First-principles data

MACE-MPA-0 (machine-learned potential) run on K3Ta2NbO9 (P4/mmm, No. 123) finished: G_VRH = 108.8 GPa, VRH-averaged elastic modulus E = 269.0 GPa, c11 = 362.1 GPa, c12 = 73.44 GPa, c13 = 72.92 GPa, c33 = 363.5 GPa
PBEsol run on Na6Se2O8FCl (Fm-3m), on the lattice of Na6S2O8FCl (remark: doubtful) finished: hole eff. mass (directional harmonic avg.) = 4.677 mₑ